Computed values

a-InGaZnO (In:Ga:Zn = 1:3:6), Ga atom (bonded to 4 O at 1.81 to 1.83 Å), pristine, quenched model 8 | HSE06 on r²SCAN geometries (remark: such values missed their lab check; a learned potential made the glass) | ⁷¹Ga quadrupole coupling constant (C_Q) -5.3 MHz
AsH3 on pristine cubic (bixbyite) In2O3(111), molecular adsorption, coverage 0.56 nm⁻² | r²SCAN+rVV10 (remark: at best metastable, as a reacted form is lower in r2SCAN+rVV10) | substrate deformation energy E_def,sub 0.03 eV | ΔE_def of the adsorbate 0.03 eV | ΔE_int of the deformed adsorbate and slab -0.67 eV | nonlocal dispersion component of E_ads -0.19 eV | ΔZPE_ads 0.05 eV | top harmonic vibrational wavenumber of the adsorbate 2275 1/cm
dissociation of adsorbed HCHO into adsorbed HCO and H on I-precovered Mo(110) (6.2 I atoms per nm²), surface cell area 1.12 nm² | r²SCAN+rVV10//rev-vdW-DF2 (remark: the same calculation in rev-vdW-DF2 missed its lab check on clean surfaces' barriers) | energy barrier for the surface reaction from the adsorbed initial state 0.38 eV | Ea of the reverse step, with the products adsorbed apart as the reference 1.10 eV | change in apparent activation energy relative to the clean surface, both measured from the gas phase 1.01 eV
gaseous CH3CF=CH2, name: 2-fluoropropene | G0W0@ωB97X-D3(BJ)//ωB97X-D3(BJ) | binding energy of occupied level 1, counted from the highest, with levels of like energy grouped 10.0 eV | binding energy of occupied level 2, counted from the highest, with levels of like energy grouped 13.4 eV | binding energy of occupied level 3, counted from the highest, with levels of like energy grouped 14.2 eV | binding energy of occupied level 4, counted from the highest, with levels of like energy grouped 14.7 eV | binding energy of occupied level 5, counted from the highest, with levels of like energy grouped 14.9 eV | binding energy of occupied level 6, counted from the highest, with levels of like energy grouped 16.5 eV
Al2O3 film on the Al0.25Ga0.75N(0001) substrate, Al atom (bonded to 1 O at 1.76 Å, 2 N at 1.85 to 1.87 Å and 1 F at 1.91 Å; bonded to the added F; 0.8 Å into the Al0.25Ga0.75N from the interface at the Ga face (0001) of Al0.25Ga0.75N) at an N vacancy with added F (charge +2; 1.4 Å into the Al0.25Ga0.75N from the interface at the Ga face (0001) of Al0.25Ga0.75N) in a stack | r²SCAN ΔSCF on HSE06 geometries (remark: atoms' shifts narrowly missed their lab check; one small model of the interface; the glass has partly ordered; the frozen core made Al's shifts 12% off in test molecules) | Al 2p CLS vs. the mean BE in the defect-free Al0.25Ga0.75N interior 1.85 eV
Si [Fd-3m], Nb on Si's site at the perfect 60° dislocation, Burgers vector 1/2⟨110⟩, line along ⟨110⟩, glide plane (111), core structure: glide set, with a 5/7 ring and its core atoms paired along the line, one defect per 15.4 Å of line | HSE06 on r²SCAN geometries (remark: not checked against measurements) | ground-state charge of the core-segregated defect with EF at the middle of the band gap 1 e | equilibrium charge state q in the bulk for EF = E_VBM + Eg/2 0.00 e | +1/0 charge-state transition energy at the dislocation core, referenced to the bulk valence band edge 0.59 eV | ε(+1/0) − E_VBM in the bulk 0.40 eV | ε(0/-1) − E_VBM in the bulk 0.66 eV
extra O atom at an interstitial site near the amorphous Al2O3/amorphous InGaZn4O7 interface, 4.3 Å into the amorphous InGaZn4O7 from interface 1, bonded to 1 Ga + 1 In + 2 Zn at charge 0, bonded to 2 Al + 1 In + 1 Zn at charge -2 | DFT-HSE06 (remark: one site in one model; shallow levels aren't counted; includes a wider rearrangement of the stack; the defect moves or rebonds away from this site; its depth differs with its charge) | equilibrium charge state for EF = E_VBM of a-InGaZn4O7 0.00 e | most stable charge state when EF lies at the CBM of a-InGaZn4O7 -2 e
TiSi2O6 glass, one HCl molecule, at one cell's bottleneck, in a ring of 3 Ti, 4 Si and 7 O atoms, centred 2.14 Å from the nearest atom of the undisturbed glass, closest contact H to O 1.67 Å | r²SCAN+rVV10 (remark: not checked against measurements; a learned potential made the glass; for the intact gas, which may also react with the glass) | permeation barrier (highest point on the lowest-barrier path through the glass, relative to the free gas) 1.03 eV | energy barrier for diffusion along the easiest path through the glass (highest point minus lowest-energy site) 1.55 eV | zero-point contribution to the permeation barrier 0.08 eV
hexagonal La2O3 [P-3m1], Sb on La's site, net spin 1 μB at charge -1 and 0 μB at charge -2, in a metastable form at charge -2 | HISS (remark: one charge is never the lowest (negative U); the host also self-traps holes; such values missed their lab check) | vertical emission energy for radiative capture of a hole by the defect in charge state -2 3.09 eV | vertical photoionisation energy for hole release from charge state -1 5.72 eV
Pca2_1 Hf0.5Zr0.5O2(111) ferroelectric capacitor with Pt(111) electrodes under short-circuit boundary conditions, 6 cation planes thick, ordered alloy, fcc Pt strained to fit the film, abrupt single-domain model, polarization counted from cubic fluorite, with 1/2 O removed for each outermost cation at its top interface | r²SCAN+rVV10 (remark: not checked against measurements; an electrode reconstructed; such voltages were far off in lab checks, mostly with the wrong sign) | built-in bias Vbi (TE minus BE electron barrier, D = 0) -0.23 V
gaseous As(OMe)2, name: dimethoxoarsenic | G0W0@ωB97X-D3(BJ)//ωB97X-D3(BJ) (remark: not checked against measurements) | binding energy of occupied level 7, counted from the highest, with levels of like energy grouped 12.2 eV | binding energy of occupied level 8, counted from the highest, with levels of like energy grouped 13.3 eV | binding energy of occupied level 9, counted from the highest, with levels of like energy grouped 13.7 eV | binding energy of occupied level 10, counted from the highest, with levels of like energy grouped 15.3 eV | binding energy of occupied level 11, counted from the highest, with levels of like energy grouped 15.6 eV | binding energy of occupied level 12, counted from the highest, with levels of like energy grouped 16.2 eV
α-cristobalite SiO2(101) surface with 4.9 single silanol groups per nm², O atom (in a molecule with no bond to the surface; bonded to P; accepting 2 H bonds from O) of intact adsorbed PO(OMe)3, coverage 0.61 × 10¹⁴ cm⁻² | r²SCAN ΔSCF on r²SCAN+rVV10 geometries (remark: its lab check passed, but had no case like this) | O 1s binding energy (referenced to the vacuum level of the adsorbate-free surface, calibrated to one measured line) 537.53 eV | EB(O 1s) − EB(substrate O 1s) -0.44 eV | initial-state component of the O 1s binding energy shift with respect to the substrate line -0.37 eV | O 1s final-state shift vs. the substrate line -0.07 eV
Cl out-diffusion at the Al-terminated (110) face of γ-TiAl, indices of the four-atom cell, 1.5 Cl atoms/nm², from its most stable site up to 2.15 Å deep to that on the surface | rev-vdW-DF2 (remark: not checked against measurements; metastable, as a structure with a displaced host atom lies lower; the saddle leads to a state with a displaced host atom) | overall activation energy (no ZPE) 0.19 eV | change in the energy barrier on including zero-point energy -0.03 eV | pre-exponential factor at 300 °C 1e+13 s⁻¹
rutile SnO2, point defect Sc(Sn), charge 0, spin 1/2, about Cs symmetry, nucleus: Sn with 6 O at 2.05 to 2.07 Å, 4.84 Å from the atom with the most spin, mean of 2 alike | r²SCAN on HSE06 geometries | N↑ − N↓ in the atom's Voronoi cell -0.001 electrons
fluorinated monoclinic HfO2(-111), with 18.3 F per nm², reaction Hf(HCOO)2* + F* + HCOOH(g) → Hf(HCOO)3* + HF(g) at a top Hf atom (originally bonded to 6 F; already out on the surface, 6.3 Å from its lattice site), in a rebuilt form of the surface, 1.31 nm² cell | HSE06-D3(BJ)//r²SCAN+rVV10 (remark: not checked against measurements; includes a rearrangement of the surface; the surface has many rebuilt forms, and lower ones may exist; the surface is metastable, as it has a lower form) | ligand uptake energy (negative = exothermic) 0.03 eV
N2H4* → 2 NH2* on PF3-precovered Rh(111) (3.0 PF3/nm²), surface cell area 1.01 nm² | optB88-vdW//rev-vdW-DF2 (remark: the same calculation in rev-vdW-DF2 missed its lab check on clean surfaces' barriers) | energy barrier for the surface reaction from the adsorbed initial state 0.47 eV | Ea of the reverse step, with the products adsorbed apart as the reference 1.65 eV | change in apparent activation energy relative to the clean surface, both measured from the gas phase -0.16 eV
WSe2, W knock-on, 2H polytype (6 Se neighbours), 150-atom box at 0 K on the r2SCAN+rVV10 lattice, knock-on velocity parallel to [1 -0.71 -0.29 -0.73], 24° from head-on at a bonded neighbour, clearing the Se atom 2.3 Å ahead by 1.0 Å | r²SCAN molecular dynamics (remark: not checked against measurements; from the kinematics of one head-on collision with a free atom) | E_min of H ions to transfer Ed (any surviving defect) 1200 eV | E_min of He ions to transfer Ed (any surviving defect) 312 eV | E_min of B ions to transfer Ed (any surviving defect) 124 eV | E_min of F ions to transfer Ed (any surviving defect) 76.6 eV | E_min of Ar ions to transfer Ed (any surviving defect) 44.3 eV | E_min of As ions to transfer Ed (any surviving defect) 31.6 eV
IrAl [Pm-3m], point defect Sc(Al) | DFT-r2SCAN (remark: not checked against measurements; the ideal crystal is unstable in this method) | defect formation energy of dissolved Sc, chemical potentials fixed by bulk Sc and bulk Al -0.20 eV
sphalerite (ZnS), point defect Fe(i) | r²SCAN with HSE06 band edges (remark: a lower state may be missing; a further charge may be stable; a charge may not be stable) | most positive thermodynamically stable charge state 3 e
aqueous cleavage of the Ge-Si bond of GeH2-Si on an edge of a ten-atom cage cut from silicon and capped with H, as on a (100) face, with Si elsewhere (a cluster model of SiGe) by OH⁻, reactants plus 3 explicit H2O, etchant conc. 1 M, direct non-adduct route | ωB97M-V/C-PCM//B3LYP-D4 (remark: this method missed its lab check; no saddle was found, so a constrained structure stands in for it) | G_rel(TS1) for Ge-O formation, Ge-Si scission and H transfer (T = 25 °C, separated reactants = 0) 90.6 kJ/mol
NO on P's site in free-standing monolayer phosphorene | r²SCAN+rVV10 + SOC (remark: such values missed their lab check) | acceptor ionization energy (0/−1) 1.57 eV | (0/−1) charge transition level below the CBM -0.54 eV | CTL (0/-1) w.r.t. vacuum -3.62 eV
gaseous RuS, name: ruthenium monosulfide | binary-encounter-Bethe (BEB) theory on G0W0 levels//ωB97X-D3(BJ) (remark: not checked against measurements) | electron-impact TICS at 10 eV 0.787 Å² | electron-impact TICS at 12 eV 2.11 Å² | electron-impact TICS at 15 eV 4.14 Å² | electron-impact TICS at 20 eV 6.63 Å² | electron-impact TICS at 30 eV 9.54 Å² | electron-impact TICS at 50 eV 11.3 Å²
a-InZnO (In:Zn = 5:1), O atom (bonded to 4 In; 3.30 Å from the defect) at an O vacancy with one H 2.1 Å away (charge -1; as H on metal; the missing O was bonded to 3 In; the metals nearest to the vacant site are In at 1.7 Å, In at 1.8 Å, In at 2.2 Å, In at 3.6 Å and In at 3.9 Å) | HSE06 on r²SCAN geometries (remark: such values missed their lab check; a learned potential made the glass; the structure isn't a minimum in HSE06; metals trap two of the electrons, and in HSE06 such forms are almost never as stable as charge +1) | ¹⁷O quadrupole coupling constant (C_Q) 2.98 MHz
Mo2C [Pbcn], Ag in solid solution, rich limits from the elemental reference phases or the onset of spontaneous vacancy formation, neglecting secondary compound phases | RPBE on r²SCAN geometries (remark: the same calculation in r2SCAN missed its lab check) | Q (V_Mo mechanism, equilibrium, Mo-rich, from the most stable site) 4.96 eV | equilibrium Ea for Mo-vacancy-assisted diffusion from the ground-state site, C-rich 4.68 eV
zircon-type ZrSiO4, point defect N(O), total magnetization (μB): 1 for q = +2, 0 for q = +1, metastable minimum for q = +1 | HISS (remark: one charge is never the lowest (negative U); the same atoms are lower as another defect; such values missed their lab check) | 0 K emission peak width (FWHM) for capture of a CBM electron by the +2 charge state 0.68 eV
(010) surface of θ (C2/m) Al2O3, Δμ_H2O = -1.5 eV (vs. the gas-phase H2O molecule, 0 K), most stable termination identified | r²SCAN+rVV10 (remark: not checked against measurements) | water surface coverage 4.7 H2O per nm²
a free-standing (0001) film of 7 cation layers cut from wurtzite (P63mc) ZnO, 2×2 cell, with 2 × (OH⁻ added on the positive face and H⁺ added on the negative face), doped with 1 Be for Zn per 36 Å² cell, dopants in the outermost cation layer at the polarization's negative face | r²SCAN on r²SCAN+rVV10 geometries (remark: the same calculation in r2SCAN+rVV10 missed its lab check) | Be segregation energy relative to the film centre, negative when favourable -0.357 eV per Be
the reaction CH2CHNH2* → CHCHNH2* + H* on Co/Si-terminated CoSi2(110) | harmonic transition-state theory on optB88-vdW//rev-vdW-DF2 (remark: the same calculation in rev-vdW-DF2 missed its lab check on barriers) | base-10 logarithm of the forward reaction rate constant in s⁻¹ at 200 °C 3.0 | base-10 logarithm of the forward reaction rate constant in s⁻¹ at 300 °C 4.7 | base-10 logarithm of the forward reaction rate constant in s⁻¹ at 400 °C 5.9 | log10 of the reverse rate constant in s⁻¹ at 300 °C, per site at unit coverages 5.8 | log10 of the reaction probability per gas-surface collision at 300 °C -0.8
wurtzite-type GaN with zinc substituted on 16.7% and hafnium on 16.7% of the cation sites, (0001) film, in-plane biaxial strain -2%, a single quasi-random Ga32Zn8Hf8N48 configuration, best (lowest) unconstrained path found for reversing P in 48 f.u. | HSE06 on r²SCAN+rVV10 geometries | computed bandgap (at the transition state) 2.65 eV
extra Ir atom in methyl-doped organosilicate glass (SiCOH) at one CH3 to three Si, q = +2, EF = Eg/2 above the VBM, average of the lowest-energy sites of all cells | DFT-r2SCAN (remark: not checked against measurements; the glass is a bond-switching model) | dissolution energy relative to bulk Ir 8.02 eV | E_sol (ref. free Ir atom) 0.92 eV
α-AlF3 (11-20) surface, reaction Al(NMe2)* + F* + Ga(NMe2)3(g) → Al(NMe2)2* + GaF(NMe2)2(g) at a top Al atom (originally bonded to 5 F), 1.39 nm² surface cell | HSE06-D3(BJ)//r²SCAN+rVV10 (remark: not checked against measurements; a state may be metastable) | ligand uptake energy (negative = exothermic) 0.30 eV
anatase TiO2, vanadium at the Ti position, M_tot = 0 μ_B at q = +1, M_tot = 1 μ_B at q = 0 | DFT-r2SCAN (remark: the host also self-traps holes; such energies were too low in their lab check) | vertical emission energy for radiative capture of a hole by the defect in charge state 0 1.06 eV